DFT results

Task: estimate the DFT-PBEsol result for CsFeSb in P4/nmm.
Answer: mean atomic volume 36.2 Å³ per atom

Q: What does DFT-PBEsol give for monoclinic C4 Ta2 W1 Zr1 in C2/m, no. 12?
A: The formation energy from the elements is -0.56 eV per atom.

Task: estimate the PET-MAD-S 1.6 (machine-learned potential) result for rhombohedral Al4 Ga1 N2 P3 in R3m, no. 160 (+0.8% equibiaxial strain in (10-10)).
Answer: mean atomic volume 16.4 Å³ per atom

Q: What does SevenNet-0 (machine-learned potential) give for orthorhombic Pb1 S3 Sn2 in Immm, no. 71?
A: The mean atomic volume is 25.7 Å³ per atom.

Task: estimate the DFT-r2SCAN result for monoclinic Cs1 Sb1 in P21/c, no. 14.
Answer: average distance from the Cs site to its 9 nearest neighbors 4.081 Å

Task: estimate the vdW-DF2 result for L12 Ni3Al (uniaxial strain ∥ [111]: +1.6%, transverse dimensions constant).
Answer: magnetic moment 0.17 μB/atom
As measured, unstrained Ni3Al (Pm-3m) has a saturation moment per atom of 0.0563 μB (magnetization measurement).

Task: estimate the PET-OMat-S+D3(BJ) (machine-learned potential) result for orthorhombic Cd3 Mg1 S2 Te2 in Pmm2, no. 25 (-1.6% equibiaxial strain in (100)).
Answer: mean atomic volume 28.5 Å³ per atom

Q: What does SevenNet-0 (machine-learned potential) give for rhombohedral Hg4 Pb3 Se2 Te5 in R3m, no. 160?
A: The mean atomic volume is 39.3 Å³ per atom.

Q: What does DFT (LDA) give for γ-ZrH (+1.6% equibiaxial strain in (001))?
A: The softest optical mode frequency at q = 0 (negative if unstable) is 144.0 cm⁻¹.

Q: What does DFT-r2SCAN give for monoclinic Li7 Mn5 O12 in P2/m, no. 10 (-1% equibiaxial strain in (100)) (remark: doubtful: the run may have ended in a false, metastable or unconverged electronic or spin state)?
A: The density of electronic states g(E) within roughly 0.4 eV on either side of the Fermi level is 0.413 states/eV per atom, the spin polarisation of the electronic states near the Fermi level is 64.23 % and the largest on-site spin moment is 3.695 Bohr magnetons.

Q: What does PBEsol+DMFT give for hexagonal C3 Nb4 Ti1 in P63/mmc, no. 194 (at 16 gigapascals)?
A: The long-time d-shell moment in the paramagnet (maximum over sites) is 0.313 Bohr magnetons, the largest instantaneous d-shell magnetic moment is 1.691 Bohr magnetons and the QP mass enhancement is 1.151.

Q: What does DFT (LDA) give for hexagonal Mo2 Se8 Ta1 W1 in P-6m2, no. 187 ((0001) biaxial strain, ε∥ = +3%, ε⊥ = 0)?
A: The density of electronic states g(E) within roughly 0.4 eV on either side of the Fermi level is 0.210 states/eV per atom.